Computed values

| Crystal | Case | Functional | Remark | Theoretical lowest in-gap IB mean energy, E − E_VBM [eV] | Theoretical lower edge of the lowest in-gap impurity band relative to the VBM [eV] | Theoretical upper edge of the lowest impurity band in the forbidden gap relative to the valence-band top [eV] | Occupation of the lowest dopant-induced band in the gap [%] | Localisation on the Hf atom of the lowest in-gap impurity band [%] | Share on Hf's neighbours of the lowest impurity band in the gap [%] |
|---|---|---|---|---|---|---|---|---|---|
| Zn₂SnO₄ (P₄₁₂₂):Hf_Zn 12.5%, 3.1×10²¹ cm⁻³ | periodic supercell, dopant charge state q = 0, site next to 6 O, undoped r2SCAN cell parameters, site point group 1, SOC not included | HSE06 on r2SCAN geometries | not checked against measurements; another form is close in energy, and other methods may prefer it | 0.14 | 0.02 | 0.23 | 100 | 1 | 13 |